orthorhombic Ag6GaSb [Pmm2] by PET-OMAD-S (machine-learned potential) => bulk modulus K 93 GPa
orthorhombic O6Pb2ScV [Amm2] by PBEsol => bulk modulus K 84 GPa
TiNiGe [F-43m], on the lattice of TiNiSn by MACE-MPA-0+D3(BJ) (machine-learned potential) => bulk modulus K 76 GPa
rhombohedral ordered Sn0.5Ge0.5S0.5Se0.5 [R3m] by PET-OMAD-S (machine-learned potential) => bulk modulus K 45 GPa
fcc gold by PET-OMat-S (machine-learned potential) => bulk modulus K 131 GPa [observed: bulk modulus = 167 GPa]
monoclinic AlAs3Ga2 [Cc] by PET-OMat-S (machine-learned potential) => bulk modulus K 62 GPa
orthorhombic In3Ni2Pd [Cmmm] by PET-OMat-S (machine-learned potential) => bulk modulus K 101 GPa
Co2PdNi [P21/m] by EAM (force field) => bulk modulus K 171 GPa
rhombohedral C2ErTa [R-3m] by SevenNet-0 (machine-learned potential) => bulk modulus K 194 GPa
tetragonal Co6TaW [P4/mmm] by SevenNet-0 (machine-learned potential) => bulk modulus K 255 GPa
cubic N4Ti3Y [Pm-3m] by GFN1-xTB (tight binding) => bulk modulus K 187 GPa
half-Heusler BiNiY by BLYP => bulk modulus K 79 GPa